First-principles data

DFT-r2SCAN gives Hf3TiRh2 (space group P4mm) (-2.25% biaxial strain in the (001) plane, other dimensions held) a DOS within ~0.2 eV of EF of 0.562 states/eV per atom, an E(ε) − E(0) of 21.60 meV atom⁻¹ and a mean in-plane stress σ∥ (positive = tensile) of -9.153 GPa. DFT-HSE06 gives NiPtTiZn (space group I-4m2) a DOS within ~0.2 eV of EF of 0.099 states/eV per atom. DFT-PBEsol predicts that GaMg2Si (space group Amm2) has a DOS within ~0.2 eV of EF of 0.232 states/eV per atom, an average Fermi velocity of 8.064 10⁵ m/s, a VRH shear modulus G of 28.95 GPa, a Hill Young's modulus EH of 74.82 GPa, a Drude plasma energy ħω_p averaged over directions of 4.906 eV and a directionally averaged resistivity–mean free path product of 18.77 10⁻¹⁶ Ω m². DFT-r2SCAN predicts that SrCaAu2Zn (space group Imm2) has a DOS within ~0.2 eV of EF of 0.423 states/eV per atom.